Computed values

r²SCAN+rVV10 with HSE06 band edges predicts that a copper interstitial defect (Cu_i) in WO(P2O7) in C2/m (remark: further charges may be stable) has a (+1/+2) defect level above the top of the valence band of 1.70 eV, a (+1/+2) defect level below the bottom of the conduction band of 1.89 eV, a (0/+1) defect level above the top of the valence band of 2.89 eV and a (0/+1) defect level below the bottom of the conduction band of 0.71 eV.

HSE gives a defect pair of a nitrogen-on-oxygen substitution and the gallium self-interstitial (N_O–Ga_i) in β-Ga2O3 in C2/m (remark: shallow levels aren't counted) a lowest stable q of 0 e.

HSE predicts that a defect pair of a substitutional selenium impurity and a substitutional tin impurity (Se_Si–Sn_Si) in Si has a (+1/+2) defect level above the top of the valence band of 0.61 eV, a (+1/+2) defect level below the bottom of the conduction band of 0.54 eV, a (0/+1) defect level above the top of the valence band of 0.95 eV and a (0/+1) defect level below the bottom of the conduction band of 0.20 eV.

HSE predicts that a defect pair of a lutetium-on-hafnium substitution and a silicon-on-hafnium substitution (Lu_Hf–Si_Hf) in monoclinic HfO2 in P2_1/c (remark: the host may rearrange around Lu_Hf–Si_Hf(+1)) has a (0/+1) defect level above the top of the valence band of 0.45 eV and a (0/+1) defect level below the bottom of the conduction band of 5.24 eV.

HSE gives a vacancy on the oxygen sublattice (V_O) in ScIn(BO3)2 in R-3 a (0/+2) defect level above the top of the valence band of 3.05 eV, a (0/+2) defect level below the bottom of the conduction band of 2.93 eV, a (-1/0) defect level above the top of the valence band of 5.45 eV, a (-1/0) defect level below the bottom of the conduction band of 0.53 eV, a (-2/-1) defect level above the top of the valence band of 5.45 eV and a (-2/-1) defect level below the bottom of the conduction band of 0.53 eV.

r²SCAN+U predicts that Mn3WO6 in R-3 has a shortest W–O bond length of 1.92 Å and a shortest Mn–O bond length of 2.08 Å.

r²SCAN with HSE06 band edges predicts that Be on B's site in MgB2C2 in Cmce (site 8f at 0 0.09 0.22, in the growth that favours it most) (remark: further charges may be stable) has a formation energy at the VBM for charge state 0 of 2.87 eV and a formation energy at the VBM for charge state -1 of 3.20 eV.

r²SCAN with HSE06 band edges gives a carbon-on-oxygen substitution (C_O) in Hf2ON2 in P1 (site 1a at 0.22 0.74 0.21, in the growth that favours it most) (remark: further charges may be stable) a formation energy at the VBM for charge state +4 of -2.30 eV, a formation energy at the VBM for charge state +3 of -0.42 eV, a formation energy at the VBM for charge state +2 of 1.04 eV, a formation energy at the VBM for charge state +1 of 2.43 eV, a formation energy at the VBM for charge state 0 of 4.05 eV and a formation energy at the VBM for charge state -1 of 5.15 eV.

HSE predicts that a random alloy of CuRh0.267Al0.733O2 in R-3m has a calculated VBM–CBM gap of 3.14 eV.

r²SCAN+rVV10 with HSE06 band edges gives the magnesium self-interstitial (Mg_i) in LaMg3Bi3 in R-3 (remark: further charges may be stable) a (+1/+2) defect level above the top of the valence band of 0.98 eV, a (+1/+2) defect level below the bottom of the conduction band of 0.06 eV, a (0/+1) defect level above the top of the valence band of 1.03 eV and a (0/+1) defect level below the bottom of the conduction band of 0.01 eV.

r²SCAN gives Y4CN(101) surface in Imma (top layer a half layer of N, then 3 Y) a work function φ of 3.80 eV.

r²SCAN+rVV10 with HSE06 band edges gives a vacancy on the silicon sublattice (V_Si) in InSiTe in R-3m (remark: further charges may be stable) an E_ZPL (electron capture, initial charge -1) of 0.52 eV, a reorganization energy for electron capture by the q = -1 defect of 0.11 eV, an average phonon energy for electron capture in charge state -1 of 20 meV, a S (Huang–Rhys, lower bound) for e⁻ capture at q = -1 of 5.5, a classical ΔEb for nonradiative electron capture at charge -1 of 0.39 eV and a luminescence band maximum for radiative capture of an electron by the defect with charge -1 of 0.41 eV.

r²SCAN with HSE06 band edges predicts that Sc on Hf's site in Ag3HfF7 in Cm (remark: further charges may be stable) has a number of unpaired electrons per defect of charge 0 of 1 and a number of unpaired electrons per defect of charge -1 of 0.00.

r²SCAN on a learned potential's paths gives O migration by the vacancy mechanism in ScAlO3 perovskite in Pnma (charge: -2, path: the easiest) an E_mig of 0.88 eV.

r²SCAN+rVV10 with HSE06 band edges predicts that a sulfur-on-tin antisite defect (S_Sn) in 2H-SnS2 in P-3m1 (remark: further charges may be stable) has a (0/+1) defect level above the top of the valence band of 0.30 eV and a (0/+1) defect level below the bottom of the conduction band of 2.02 eV.

r²SCAN predicts that Pr9Ga4(110) surface in I4/m (top layer Pr, then Ga) has a surface energy of 1.03 J m⁻².

r²SCAN on a learned potential's paths predicts that aluminum interstitial migration in Al (path: the easiest) has an E_mig of 0.17 eV.

HSE gives antimony interstitial migration in GaN (1- charge state) (remark: In r2SCAN a form with the displaced host atom further from the guest, or the host further rearranged, lies up to 0.3 eV below the lowest compact form; this method missed its lab check) a migration barrier in the (0 0 1) plane of 2.31 eV.

DD-RSH-CAM predicts that a lithium-on-cadmium substitution (Li_Cd) in Mg5CdS6 in C2/m has a (-1/+1) defect level above the top of the valence band of 0.57 eV and a (-1/+1) defect level below the bottom of the conduction band of 3.12 eV.

r²SCAN with HSE06 band edges gives Al on Zn's site in Dy2ZnS4 in Pnma (in the growth that favours it most) (remark: further charges may be stable) a formation energy at the VBM for charge state +1 of -2.38 eV and a formation energy at the VBM for charge state -1 of 4.37 eV.

HSE gives TmBi2O4Cl(102) surface in P4/mmm (top layer O, then O and Bi, from the bulk band edges) (remark: 4f levels left out) an EA of 3.95 eV.

r²SCAN predicts that LaPdIn(11-21) surface in P-62m (top layer PdIn, then La and, on the other side, top layer 2 Pd, then 2 La) has an average surface energy of the two slab faces of 0.96 J m⁻² and a mean tensile surface stress averaged over in-plane directions of 1.0 N/m.

HSE predicts that Cd2Ge2As3P(11-1) surface in C2 (top layer CdAs, then Ge, from the bulk band edges) has an EA of 4.33 eV.

r²SCAN with HSE06 band edges gives an antimony-on-tin substitution (Sb_Sn) in stannite-type Cu2ZnSnS4 (in the growth that favours it most) a defect formation energy with EF halfway between the VBM and CBM of 0.95 eV.